First-principles data

r2SCAN+D3(BJ) gives a two-dimensional structure of monoclinic WMoS2Te2 [Pm, no. 6] (2 layers) a mean distance to the nearest neighbour of 2.513 Å, a height between the outermost atoms of 10.06 Å and a mean spacing of the layers of 6.696 Å.
DFT-PBEsol predicts that the (001) facet of monoclinic K2IrO4 [C2/m, no. 12] (17.4 Å film) has a work function of 3.1 eV.